DFT results

We ran RPBE//r2SCAN+rVV10 on the reaction Al* + 3 F* + pyridine(g) → Al vacancy + AlF3(py)(g) (py = pyridine) at a top Al atom (originally bonded to 2 O and 2 F) on a-Al₂O₃ with 7.2 F/nm² (1.11 nm² cell) (remark: not checked against measurements; one patch of a glass that a learned potential made; the surface is metastable, as it has a lower form) and found that its overall reaction energy per atom removed is 0.22 eV.